{"compound": "As2 Cu2 Mg1 Mn1", "space_group": "No. 99", "method": "r2SCAN", "magnetization M [Bohr magnetons per atom]": 0.00}
{"compound": "Cu5 Sb1 Zr1", "space_group": "No. 129", "method": "r2SCAN", "magnetization M [Bohr magnetons per atom]": 0.00}
{"compound": "Ti2NbMoCu2", "space_group": "P4mm", "method": "r2SCAN", "magnetization M [Bohr magnetons per atom]": 0.00}
{"compound": "ilmenite sodium niobate", "method": "r²SCAN+rVV10", "magnetization M [Bohr magnetons per atom]": 0.00}
{"compound": "As3 N1 Th1", "space_group": "No. 11", "method": "r2SCAN", "magnetization M [Bohr magnetons per atom]": 0.00}
{"compound": "Gd1 H1 Te1", "space_group": "No. 187", "method": "r2SCAN", "magnetization M [Bohr magnetons per atom]": 0.00}
{"compound": "Cs1 P4 Re4 Th1", "space_group": "No. 123", "method": "PBE", "magnetization M [Bohr magnetons per atom]": 0.00}
{"compound": "B4 Ir4 Lu1", "space_group": "No. 86", "method": "r2SCAN", "magnetization M [Bohr magnetons per atom]": 0.00}
{"compound": "full-Heusler ScPt2Sn", "method": "r2SCAN", "magnetization M [Bohr magnetons per atom]": 0.00}
{"compound": "Cs2 In3 Pd4", "space_group": "No. 164", "method": "r²SCAN+rVV10", "magnetization M [Bohr magnetons per atom]": 0.00}
{"compound": "Au2 In3 Mg3 Pt1", "space_group": "No. 189", "method": "r2SCAN", "magnetization M [Bohr magnetons per atom]": 0.00}
{"compound": "BOF", "space_group": "Pmn21", "method": "r²SCAN+D4", "magnetization M [Bohr magnetons per atom]": 0.00}
{"compound": "Ag10 Cd1 Sb1", "space_group": "No. 12", "method": "r2SCAN", "magnetization M [Bohr magnetons per atom]": 0.00}
{"compound": "LiTa2CS2", "space_group": "P-3m1", "method": "r2SCAN", "magnetization M [Bohr magnetons per atom]": 0.00}
{"compound": "RbKSi2H6", "space_group": "R3m", "method": "PBE", "magnetization M [Bohr magnetons per atom]": 0.00}
{"compound": "F4 H2 Mg1", "space_group": "No. 148", "method": "r²SCAN+rVV10", "magnetization M [Bohr magnetons per atom]": 0.00}